Calculated properties

A Ga atom (bonded to 4 O at 1.82 to 1.94 Å) in a-GaZnO (Ga:Zn = 1:2) (undefected host, quenched structure no. 4) was studied in HSE06 on r2SCAN geometries (remark: such values missed their lab check; a learned potential made the glass), where its ⁷¹Ga QCC (C_Q) equals 25.5 MHz.

A neutral In atom on Si's site in H-terminated Si(001)-(2×1) (lateral cell size 2.36 nm²) was studied in HSE06-D3(BJ)//r2SCAN+rVV10 (remark: its electronic state is in doubt; its k-points omit Γ, so the gap may be too wide), where its computed gap of the thin slab with its surface states (with In in the third atomic layer (between the dimer rows)) equals 0.39 eV, its highest occupied level of the slab (with In in the third atomic layer (between the dimer rows), relative to vacuum) equals -5.30 eV, its lowest unoccupied level of the slab (with In in the third atomic layer (between the dimer rows), relative to vacuum) equals -4.90 eV, its computed gap of the thin slab with its surface states (with In in the third atomic layer (under a dimer row)) equals 0.45 eV, its highest occupied level of the slab (with In in the third atomic layer (under a dimer row), relative to vacuum) equals -5.32 eV and its lowest unoccupied level of the slab (with In in the third atomic layer (under a dimer row), relative to vacuum) equals -4.87 eV.

Mn replacing Ge in argutite (GeO₂) (charge 0, spin 3/2, about D2h symmetry, nucleus: Ge with 6 O at 1.87 to 1.91 Å, 2.87 Å from the atom with the most spin, mean of 2 alike) was studied in r2SCAN on HSE06 geometries (remark: the isotropic part lacks core polarization), where its isotropic ⁷³Ge hyperfine constant equals -6.28 MHz and its ⁷³Ge anisotropic hf coupling A_aniso (A∥ = A_iso + 2A_aniso) equals -0.25 MHz.

Within optB88-vdW//rev-vdW-DF2, RuOF₄ on Zn/Ru(0001) at an Zn precoverage of 15.7 atoms/nm² (lateral cell area: 1.02 nm²) (remark: the same calculation in rev-vdW-DF2 missed its lab check on clean surfaces; an adsorbed state may be short-lived; it binds differently on the clean surface) is found to have an E_ads − E_ads(clean surface), positive if weaker of 1.64 eV.

Within DD-PBE0 on HSE06 geometries, Nb replacing Hf neighboring Zr replacing Hf in monoclinic HfO₂ (P2₁/c) (charge -1, spin 1, about C1 symmetry, nucleus: O with 3 Hf at 2.12 to 2.20 Å and 1 Nb at 2.25 Å, 2.25 Å from the atom with the most spin) is found to have an isotropic hyperfine interaction with the oxygen-17 nucleus of 1.55 MHz, an electron–nuclear dipolar coupling constant T for ¹⁷O (A∥ = A_iso + 2T) of 1.02 MHz, a ¹⁷O NQCC of -1.04 MHz and a Voronoi spin population of the atom of 0.048 electrons.

An O atom (bonded to 2 Ga and 1 Zn; 2.89 Å from the defect) at an O vacancy (charge +2; the missing O was bonded to 1 In and 1 Ga; nearest metals In at 2.3 Å, Zn at 2.9 Å, Ga at 3.1 Å, In at 3.2 Å and In at 3.3 Å) in amorphous InGaZnO4 (cooled at 3 K/ps) was studied in DFT (r2SCAN) (remark: not checked against measurements; a learned potential made the glass; includes a lasting rearrangement of the glass; without the cell's charged background, about 0.2 eV higher per unit of positive charge; with the core hole its sign may differ), where its initial-state oxygen 1s core-electron binding energy minus its mean value in the film without defects equals 0.65 eV and its ΔEB(O 1s, initial state) with respect to the same site in the defect-free cell equals 0.32 eV.

C2H5 adsorbed on Mo(110) precovered with 2.7 CH2CHCH2 per nm² (1.12 nm² cell) was studied in RPBE//rev-vdW-DF2 (remark: the same calculation in rev-vdW-DF2 missed its lab check on clean surfaces), where its formation energy referenced to gas-phase CH₄ and H₂ equals 1.72 eV and its E_ads − E_ads(clean surface), positive if weaker equals 0.39 eV.

the silyl-transfer reaction GaF₃ + Si₂Cl₆ → Ga(SiCl₃)F₂ + SiCl₃F in the gas phase was studied in CCSD(T)//ωB97X-D3(BJ) (remark: not checked against measurements), where its 298 K reaction enthalpy equals -96.6 kJ mol⁻¹.

Within rev-vdW-DF2, an ordered monolayer of the phosphonic acid C11H23O3P (R-PO(OH)2 → RPO3H* + ½ H2, R = undec-10-enyl) on pristine (111) facet of Rh (grafting density 3.22 molecules/nm², 1 per simulation cell) (remark: this kind of calculation missed its lab check; such tilts were far too large) is found to have a chain tilt with respect to the substrate normal of 54 deg.

Within HISS, a substitutional B dopant neighboring the Cr interstitial in c-Si (spin magnetic moments of 4 and 5 μB in charge states +1 and 0, respectively) (remark: such values missed their lab check) is found to have a vertical transition energy for radiative electron capture, initial charge state +1 of 1.16 eV, a vertical photoionisation energy for electron release from charge state 0 of 1.23 eV, a photon energy of vertical emission on hole capture at charge 0, if radiative of 0.19 eV and a vertical optical ionization energy, hole to the valence band, initial charge state +1 of 0.26 eV.

An O atom (of a hydroxyl; neighbours In at 2.10 Å (which has 6 O), In at 2.27 Å (6 O), In at 2.48 Å (7 O); H at 0.973 Å; 0.97 Å from the defect) at interstitial H (charge +1; as a hydroxyl; nearest metals In at 2.4 Å, In at 2.4 Å, In at 2.5 Å, In at 2.7 Å and In at 3.5 Å) in In₂O₃ with an amorphous structure (spectral broadening 1 eV, measured ZnO peak used as the energy calibration standard) was studied in LAK with a full core hole on r2SCAN geometries (remark: such values missed their lab check; a learned potential made the glass; the structure isn't a minimum in HSE06), where its rising-edge energy at 0.25 Mb in the O K-edge absorption spectrum equals 533.66 eV, its O K-edge XAS intensity-weighted average energy (IWAE, 528–548 eV) equals 538.99 eV, its O K-edge XANES peak energy (peak 1 of 2) equals 535.8 eV and its O K-edge absorption peak energy (2nd of 2 peaks) equals 539.8 eV.

the reactant complex of the gas-phase abstraction Ir(MeCp)(chd) + Cl → Ir(cyclo[CH2CHCHCHCHCH])(MeCp) + HCl (doublet; chd: 1,3-cyclohexadiene) was studied in ωB97X-D3(BJ), where its C–H distance (bond broken in the reaction) equals 1.10 angstrom, its C–H Mayer BO (bond cleaved in the reaction) equals 0.91, its Cl–H distance (bond formed in the reaction) equals 2.55 angstrom and its Mayer bond order for the chlorine–hydrogen bond established in the course of the reaction equals 0.02.

Within RPBE//rev-vdW-DF2, the reaction CHNH2* → CHNH* + H* on Al-terminated Ni2Al3(10-11) is found to have a forward barrier Ea,fwd, referenced to the adsorbed reactant of 1.16 eV.

monoclinic P21/c HfO₂ (001) sandwiched between O-terminated RuO₂(100) electrodes under short-circuit conditions (8 cation planes thick, clamped to the polar phase's lattice, twofold axis a along the polar phase's long axis, rutile RuO2 strained to fit the film, single domain) was studied in RPBE on r2SCAN+rVV10 geometries (remark: not checked against measurements; an electrode reconstructed; an interface reacted), where its absolute value of the out-of-plane field Ez in the film equals 0.0 MV/cm.

Within a mean-field microkinetic model on optB88-vdW//rev-vdW-DF2 (worse than guessing on published processes), thermal ALD of CoSi2 on Si-terminated CoSi2(111) from CoH(PF3)4, then Si2H6 (doses: 10 Pa for 2 s then 100 Pa for 10 s, with 5 s purges) (remark: this model missed its lab check; growth from the precursor alone may be false; unlimited, CVD-like growth from an endless supply of gas; the precursor alone deposits more if its residues can form a compound) is found to have a net Co deposition per ALD cycle at 400 °C of 1.2 atoms/nm² and a net Si deposition per ALD cycle at 400 °C of 2.4 atoms/nm².

the aqueous oxidation of the Si-Si bond of SiH3-SiH3 (a cluster model of silicon) by H2O2 with H3O⁺ (3 further explicit waters, etchant at 1 mol/L, its parts already together, one-step oxidation) was studied in ωB97M-V/C-PCM//B3LYP-D4 (remark: this method missed its lab check), where its Gibbs energy barrier ΔG‡ from separated reactants, Si-Si and O-O rupture with 2 Si-O bonds formed and 2 H transfers, 25 °C equals 140.0 kJ mol⁻¹.

Within r2SCAN on HSE06 geometries, Si replacing As neighboring Si replacing As in zinc-blende AsGa (charge state -1, total spin 1/2, approximate point group C2v) (remark: probably depends on the cell's size) is found to have a combined contribution of all arsenic atoms to the net spin magnetisation of 0.53 electrons, a combined contribution of all gallium atoms to the net spin magnetisation of 0.23 electrons and a combined contribution of all silicon atoms to the net spin magnetisation of 0.24 electrons.

Within rev-vdW-DF2 on r2SCAN+rVV10 geometries, one Cl2 molecule in amorphous-phase GeS₂ (closest guest–host pair Cl···S at 2.82 Å, in one cell's bottleneck centred 2.29 Å from the nearest atom of the glass without the guest) (remark: not checked against measurements; a learned potential made the glass; for the intact gas, which may also react with the glass) is found to have a permeation activation energy EP (maximum along the most favorable pathway through the glass, measured from the free gas) of 0.97 eV and a diffusion barrier (highest point on the lowest-barrier path through the glass, relative to the lowest-energy site) of 1.55 eV.

the second intermediate in the aqueous cleavage of the Si-N bond of Si(NHSiH3)2(NH2)-NHSiH3 (a cluster model of silicon nitride) by HF with H3PO4 (3 further explicit waters, etchant at 1 mol/L, its parts already together, associative path; at this point: adduct) was studied in ωB97M-V/SMD//B3LYP-D4, where its Si-N Wiberg bond order (bond to the leaving group) equals 0.55, its intrinsic atomic orbital (IAO) charge on the Si center equals 1.76 e, its leaving-nitrogen IAO charge equals -0.96 e and its Si-F WBO (newly formed bond) equals 0.45.

solid-phase Cr(C₅H₅)(CO)₃H (molecular solid, P21/c, 4 f.u. per primitive cell) was studied in r2SCAN+rVV10//rev-vdW-DF2 (remark: the same calculation in rev-vdW-DF2 missed its lab check on differences between like compounds; melting and decomposition are ignored), where its base-10 logarithm of the vapor pressure in Pa at 0 °C equals -1.1, its base-10 logarithm of the vapor pressure in Pa at 25 °C equals 0.3, its base-10 logarithm of the vapor pressure in Pa at 50 °C equals 1.5, its base-10 logarithm of the vapor pressure in Pa at 100 °C equals 3.3 and its T_sub(P_vap = 1 Torr) equals 340 K.

Hf on Ti's site in TiSi (Pnma) was studied in optB86b-vdW on r2SCAN geometries (remark: not checked against measurements), where its solution energy of Hf relative to bulk Hf and bulk Ti equals 0.10 eV.

gaseous Ga(C19H36N3)Cl2 (C19H36N3 has SMILES CC(C)N(C(=NC1CCCCC1)[N-]C1CCCCC1)C(C)C) (from a hypothetical C2/c polymorph, 2 formula units per primitive cell, isotypic with the Al analogue) was studied in rev-vdW-DF2, where its dipole moment μ equals 7.68 D, its average Ga–Cl bond length equals 2.169 angstrom and its average Ga–N bond length equals 1.970 angstrom.

Within HSE06 at r2SCAN's lattice, Hf replacing Al neighboring O replacing N in wurtzite AlN (P6₃mc) (charge 0, Cs symmetry, atom: the defect's O, with 3 Al and 1 Hf as neighbours) is found to have an Einstein wavenumber ν̃_E in the stiffest direction with the remaining atoms held fixed of 691 cm^-1.

The recoil ejection of SiF3 from the surface of rearranged form of amorphous SiO2 with OH, then modified (added HF: 5.5 per nm²) (kick along the outward normal to the group SiF3 as a whole, which has 2 Si-O bonds to the surface and whose Si lies 1.77 Å below the highest atom, 1.45 nm² cell at 0 K, one trajectory after a recoil of 23.74 eV) was studied in r2SCAN molecular dynamics (remark: a learned potential made the glass), where its restoring force on the SiF₃ group at t = 69.27 fs equals 1.76 eV/Å, its restoring force on the SiF₃ group at t = 84.94 fs equals 0.27 eV/Å, its restoring force on the SiF₃ group at t = 101.28 fs equals -0.47 eV/Å and its restoring force on the SiF₃ group at t = 117.78 fs equals -0.08 eV/Å.